Calculated properties

monoclinic SrMg₅O₆ in C2/m by r²SCAN -> mass density 3.94 g/cm3, energy relative to competing phases 160 meV/atom, cohesive energy 5.10 eV atom⁻¹
orthorhombic W₂Si in Fddd by optB86b-vdW -> mass density 15.11 g/cm3, energy relative to competing phases 35 meV/atom, D(EF) 0.43 per eV per atom
monoclinic SrMn₅Br₁₂ in C2/m by r²SCAN+U+rVV10 -> mass density 4.30 g/cm3, energy relative to competing phases 28 meV/atom
NaNb2Te4 in P3m1 by r²SCAN+rVV10 -> mass density 6.28 g/cm3, energy relative to competing phases 51 meV/atom, cohesive energy 4.16 eV atom⁻¹, D(EF) 0.59 per eV per atom